DFT results

At the PET-OMat-S (machine-learned potential) level, CaBaGeS₄ (P2₁/m) shows a frequency of the lowest Γ-point optical mode (negative values denote imaginary frequencies) of -66.03 cm-1.
At the BEEF-vdW level, Bi₂Zn₂Ba (I4/mmm) shows a density of states within about 0.2 eV of the Fermi energy of 0.273 states/eV per atom.
According to PBEsol, Zn₃HgBeSe₅ (C2) (C2-ordered, unlike-pair fraction 50%) has a conduction-band effective mass of 0.09 m_e.
At the MACE-MPA-0 (machine-learned potential) level, Cd₂GeSe₄ (Aem2) shows an E_form of -0.4 eV per atom.